DFT results

surface-fluorinated α-Al2O3(0001), 10.2 F nm⁻², ligand transfer F* + SiBr4 → Br* + SiFBr3, which hands Br to a top Al atom (originally bonded to 2 O and 2 F), 1.37 nm² cell | r2SCAN+rVV10 (remark: the starting site has a lower form) | Bader charge of the reacting Al atom in the activated complex 2.58 e | Bader charge of the reacting F atom in the activated complex -0.93 e | Bader charge of the reacting Si atom in the activated complex 2.71 e | Bader charge of the reacting Br atom in the activated complex -0.66 e
α-cristobalite SiO2(101) surface with 4.9 single silanol groups/nm², reaction O-AlEt2* + N2O → O-AlEt(OEt)* + N2 (oxidant's insertion; following O-H* + AlEt3 → O-AlEt2* + C2H6; the grafted Al is bonded to one O and one OH of the surface), 1.63 nm² cell | r2SCAN+rVV10 (remark: charges from the smooth valence density) | atoms-in-molecules (Bader) charge on the reacting aluminum in the activated complex 2.39 e | atoms-in-molecules (Bader) charge on the reacting carbon in the activated complex -0.39 e | atoms-in-molecules (Bader) charge on the reacting nitrogen in the activated complex 0.05 e | atoms-in-molecules (Bader) charge on the reacting oxygen in the activated complex -0.65 e
bare Pd(111) facet, reaction AlMe3 → AlMe2* + Me* (dissociative adsorption), 1.05 nm² cell | r2SCAN+rVV10 (remark: r2SCAN+rVV10's magnetism here may be an artefact) | net charge of the reacting Al atom from Bader analysis of the transition state 2.21 e | net charge of the reacting C atom from Bader analysis of the transition state -0.16 e